Within transition-state theory on rev-vdW-DF2//r2SCAN+rVV10, the reaction Mo(cht)(CO)3 → Mo(cht)(CO)2* + CO* (Mo(cht)(CO)3 = tricarbonyl(cycloheptatriene)molybdenum) at a full inhibitor layer of bis(dimethylamino)dimethylsilane (bound by SiMe2(NMe2)2 → SiC4H12N* + C2H6N*; 1.3 per nm²) on bare W(110) (1.48 nm² cell, gas at 10 Pa) (remark: not checked against measurements; a spectator ligand has slipped on or left its metal; from a constrained structure, not a true saddle; the inhibitors move aside, over an unknown barrier; the rate leaves out the wait in a deeper state, so may be far too fast; the top may be a constrained point on the way into the layer; with estimated vibrations) is found to have a log10 of the reverse rate constant in s⁻¹ (250 °C) of -20.5.
Within transition-state theory on optB88-vdW//r2SCAN+rVV10, the reaction RuO4 → RuO3* + O* at a full inhibitor layer of 1-hexyne (bound by BuCCH → C6H9* + ½ H2; 6.1 per nm²) on bare Cu(111) surface (1.48 nm² slab cell, gas phase at 10 Pa) (remark: not checked against measurements; each molecule is taken to wait as the bound ion; from a constrained structure, not a true saddle; the inhibitors move aside, over an unknown barrier; the rate leaves out the wait in a deeper state, so may be far too fast; the top may be a constrained point on the way into the layer; with estimated vibrations) is found to have a log10 of the reverse rate constant in s⁻¹ (250 °C) of -2.8 and a log10 of the reaction probability per collision (250 °C) of -7.9.
The reaction Mo(cht)(CO)3 → Mo(cht)(CO)2* + CO* (Mo(cht)(CO)3 = tricarbonyl(cycloheptatriene)molybdenum) at a full inhibitor layer of aniline (bound by aniline → C6H6N* + ½ H2; 2.6 per nm²) on bare Mo(110) surface (1.54 nm² slab cell, gas phase at 10 Pa) was studied in transition-state theory on rev-vdW-DF2//r2SCAN+rVV10 (remark: not checked against measurements; a higher saddle may lie on the way; from a constrained structure, not a true saddle; with estimated vibrations), where its log10 of the reverse rate constant in s⁻¹ (250 °C) equals -1.8 and its log10 of the reaction probability per collision (250 °C) equals -21.3.
The reaction O-H* + Hf(NEtMe)4 → O-Hf(NEtMe)3* + HNEtMe (Hf(NEtMe)4 = tetrakis(ethylmethylamido)hafnium) at a full inhibitor layer of trimethoxy(propyl)silane (bound by Si(nPr)(OMe)3 + H* → SiC5H13O2* + CH4O; 2.5 per nm²), less one molecule per cell, on amorphous HfO2 with 6.7 OH/nm² (1.19 nm² slab cell, gas phase at 10 Pa) was studied in transition-state theory on rev-vdW-DF2//r2SCAN+rVV10 (remark: not checked against measurements; one patch of a glass that a learned potential made; with estimated vibrations), where its log10 of the reverse rate constant in s⁻¹ (250 °C) equals 3.2 and its log10 of the reaction probability per collision (250 °C) equals -16.4.
Within transition-state theory on r2SCAN+rVV10, the reaction [C2H5O]* + Mo(NtBu)2(NMe2)2 → NMe2* + [C2H5O]Mo(NtBu)2(NMe2) (Mo(NtBu)2(NMe2)2 = bis(tert-butylimido)bis(dimethylamido)molybdenum) at a full inhibitor layer of ethanol (bound by EtOH + OH* → C2H5O* + H2O; 5.4 per nm²), less one molecule per cell, on amorphous Al2O3 with 7.2 OH per nm² (1.11 nm² cell, gas at 10 Pa) (remark: not checked against measurements; from a constrained structure, not a true saddle; in the adsorbed product the ligand only bridges to the surface; one patch of a glass that a learned potential made; the constraint may raise the top; the slab has a lower form; with estimated vibrations) is found to have a log10 of the reverse rate constant in s⁻¹ (250 °C) of 7.5.
The reaction N-H* + Hf(NEtMe)4 → N-Hf(NEtMe)3* + HNEtMe (Hf(NEtMe)4 = tetrakis(ethylmethylamido)hafnium) at a full inhibitor layer of acetic acid (bound by AcOH + NH2* → C2H3O2* + NH3; 4.3 per nm²) on amorphous Si3N4 surface with 4.3 NH2 nm⁻² and 4.3 NH nm⁻² (1.16 nm² slab cell, gas phase at 10 Pa) was studied in transition-state theory on optB88-vdW//r2SCAN+rVV10 (remark: not checked against measurements; its edge-sharing tetrahedra may be unusually reactive; one patch of a glass that a learned potential made; the slab has a lower form; with estimated vibrations), where its log10 of the reverse rate constant in s⁻¹ (250 °C) equals 7.0 and its log10 of the reaction probability per collision (250 °C) equals -18.8.
The reaction Hf(NMe2)4 → C8H23HfN4* + H* (by C-H scission; Hf(NMe2)4 = tetrakis(dimethylamido)hafnium) at a full inhibitor layer of C6H6 (bound by C6H6 → C6H6*; 2.5 per nm²), less one molecule per cell, on bare Ru(0001) surface (1.57 nm² slab cell, gas phase at 10 Pa) was studied in transition-state theory on r2SCAN+rVV10 (remark: not checked against measurements; an unconfirmed saddle; no path to this product was searched; the inhibitors move aside, over an unknown barrier; with estimated vibrations), where its log10 of the reverse rate constant in s⁻¹ (250 °C) equals 0.5.
The reaction MoCl5 → MoCl4* + Cl* at a full inhibitor layer of 1,2,4-triazole (bound by triazole → C2H2N3* + ½ H2; 5.6 per nm²), less one molecule per cell, on bare TiN(100) (1.78 nm² cell, gas at 10 Pa) was studied in transition-state theory on optB88-vdW//r2SCAN+rVV10 (remark: not checked against measurements; from a constrained structure, not a true saddle; with estimated vibrations), where its log10 of the reverse rate constant in s⁻¹ (400 °C) equals 12.1 and its log10 of the forward rate per site in s⁻¹, ignoring the reverse reaction (400 °C) equals 4.1.
Within transition-state theory on ωB97M-V//r2SCAN+rVV10, the reaction Mo(PhEt)(PhEt·H)* + H2 → MoH(PhEt)(PhEt·H)* + H* (with that H on an atom that held the fragment) on amorphous SiO2 with 4.1 OH per nm², carrying the product of O-H* + Mo(PhEt)2 → O-Mo(PhEt)(PhEt·H)* (1.45 nm² slab cell, gas phase at 10 Pa) (remark: not checked against measurements; a lower path may exist; a product has no bond to the surface, and might desorb; a structure isn't fully relaxed; one patch of a glass that a learned potential made; other bonds change too; the precursor's own reaction is doubtful; the saddle covers only part of the step; the slab has a lower form) is found to have a log10 of the reverse rate constant in s⁻¹ (250 °C) of 3.7.